Computed values

With HSE, we obtain for SrAg2Se2 in I4/mmm a cell length a of 4.092 Å, a cell parameter along the c axis of 14.18 Å, a D_calc of 6.454 g/cm³ and a mean nearest-neighbour distance of 2.893 Å.